Al-substituted 3C-SiC (F-43m) at a doping level of 1.8×10²¹ atoms/cm³ (3.7% of C lattice positions) (neutral dopants on a regular lattice, r2SCAN cell of the dopant-free crystal, SOC off) was studied in LAK on r2SCAN geometries (remark: not checked against measurements), where its calculated undoped host band gap equals 2.132 eV.
ZnO (space group P63mc) doped with 2.6×10²¹ cm⁻³ Mo (6.25% of the Zn sublattice) (neutral dopants on a regular lattice, r2SCAN cell of the dopant-free crystal, SOC off) was studied in HSE06 on r2SCAN geometries (remark: not checked against measurements), where its calculated undoped host band gap equals 2.514 eV.
Within HSE06 on r2SCAN geometries, N-substituted 3C-SiC (F-43m) at a doping level of 3.0×10²¹ atoms/cm³ (6.25% of Si lattice positions) (regular array of uncharged dopant atoms, r2SCAN-optimized cell of the undoped host, site point group 3m, spin-orbit effects omitted) (remark: not checked against measurements) is found to have a calculated undoped host band gap of 2.223 eV and a calculated eigenvalue gap between occupied and empty bands of the doped system on the k-mesh used of 1.112 eV.
heavily In-doped Si₃Ge (P-4m2) with 2.08% substitution on the Si sublattice (7.5×10²⁰ cm⁻³) (ordered alloy, periodic array of neutral dopants, site beside 2 Si and 2 Ge, at the undoped r2SCAN lattice, site symmetry mm2, no spin-orbit coupling) was studied in LAK on r2SCAN geometries (remark: not checked against measurements), where its calculated undoped host band gap equals 0.929 eV.
SiGe (F-43m) with P on 3.12% of the Si sites (7.3×10²⁰ cm⁻³) (ordered alloy, periodic array of neutral dopants, at the undoped r2SCAN lattice, no spin-orbit coupling) was studied in TASK on r2SCAN geometries (remark: not checked against measurements), where its calculated undoped host band gap equals 1.105 eV.
Within TASK on r2SCAN geometries, Si-doped InGaZnO₄ (R3m, 4% of In sites, 4.9×10²⁰ cm⁻³) (crystal with separate Ga and Zn layers, neutral dopants in a periodic supercell, undoped r2SCAN lattice parameters, without SOC) (remark: not checked against measurements) is found to have a calculated undoped host band gap of 2.669 eV.
2H-MoSe₂ (space group P63/mmc) with Ta replacing 2% of the Mo atoms (3.2×10²⁰ cm⁻³) (non-SOC calculation, bulk layered phase, ordered array of charge-neutral dopants, undoped lattice constants from r2SCAN+rVV10) was studied in TASK on r2SCAN+rVV10 geometries (remark: not checked against measurements), where its calculated undoped host band gap equals 1.223 eV.
Within TASK on r2SCAN geometries, Te-doped 4H-SiC (P6₃mc, 1.0×10²¹ cm⁻³, 2.08% of Si sites substituted) (charge-neutral periodic doping, hexagonal site bonded to 4 carbon atoms, cell fixed to the undoped r2SCAN lattice, dopant site symmetry 3m, no spin-orbit interaction) (remark: not checked against measurements) is found to have a calculated undoped host band gap of 2.954 eV.
F-43m InP containing 6.1×10²⁰ cm⁻³ of Be_In defects (3.12% of In sites) (periodically arranged neutral impurities, cell dimensions from r2SCAN+rVV10 for the undoped crystal, no spin-orbit interaction) was studied in TASK on r2SCAN geometries (remark: not checked against measurements), where its calculated undoped host band gap equals 1.814 eV.
Within LAK on r2SCAN geometries, β-Ga2O3 (C2/m) with H on 5.56% of the O sites (3.2×10²¹ cm⁻³) (periodic array of neutral dopants, site beside 3 Ga (1 of them tetrahedral), at the undoped r2SCAN lattice, site symmetry m, no spin-orbit coupling) (remark: not checked against measurements) is found to have a calculated undoped host band gap of 3.246 eV.
Within DFT-r2SCAN, F-43m SiGe with [N_Si] = 1.5×10²¹ cm⁻³ (6.25% of Si sites) (neutral dopants arranged periodically in an ordered alloy, fixed undoped r2SCAN cell, without spin-orbit interaction) (remark: not checked against measurements) is found to have a calculated undoped host band gap of 0.774 eV.
N-substituted 3C-SiC (F-43m) at a doping level of 1.8×10²¹ atoms/cm³ (3.7% of C lattice positions) (neutral dopants on a regular lattice, r2SCAN cell of the dopant-free crystal, SOC off) was studied in TASK on r2SCAN geometries (remark: not checked against measurements), where its calculated undoped host band gap equals 1.990 eV.